1. hexagonal boron nitride, interstitial H atom neighboring a Mg-on-B substitution, at the measured lattice, charge +1, C1 but nearly Cs symmetry, atom: the defect's H, with 1 N and 1 Mg as neighbours: DFT-r2SCAN N–H–Mg bond angle 75 degrees, d(H···N) to the closest acceptor that N–H points towards 2.19 angstrom, D···A distance (N–H···N, nearest acceptor faced by the bond) 2.74 angstrom, ∠N–H···N (nearest acceptor faced by N–H) 112 degrees